compound, system, functional, result
bare α-Al2O3(0001), "recoil ejection of Al from the surface, kick along the outward normal to the Al atom, which has 3 Al-O bonds to the surface and is outermost, 1.37 nm² cell at 0 K, one trajectory after a recoil of 16.96 eV", r2SCAN molecular dynamics, "mag. moment on the Al (atomic spheres, 4.94 fs) 0.00 Bohr magnetons; mag. moment on the Al (atomic spheres, 10.31 fs) 0.00 Bohr magnetons; mag. moment on the Al (atomic spheres, 15.52 fs) 0.22 Bohr magnetons; mag. moment on the Al (atomic spheres, 23.02 fs) 0.00 Bohr magnetons; mag. moment on the Al (atomic spheres, 31.72 fs) 0.00 Bohr magnetons; mag. moment on the Al (atomic spheres, 40.14 fs) 0.00 Bohr magnetons"
bare Al(111), "recoil ejection of Al from the surface, kick 50° from the outward normal at a random open azimuth to the Al atom, which has 9 Al-Al bonds to the surface and is outermost, 0.83 nm² cell at 0 K, one trajectory after a recoil of 6.658 eV", r2SCAN molecular dynamics, "mag. moment on the Al (atomic spheres, 12.02 fs) 0.00 Bohr magnetons; mag. moment on the Al (atomic spheres, 24.18 fs) 0.00 Bohr magnetons; mag. moment on the Al (atomic spheres, 34.03 fs) 0.00 Bohr magnetons; mag. moment on the Al (atomic spheres, 44.16 fs) 0.00 Bohr magnetons; mag. moment on the Al (atomic spheres, 54.9 fs) 0.00 Bohr magnetons; mag. moment on the Al (atomic spheres, 68.57 fs) 0.00 Bohr magnetons"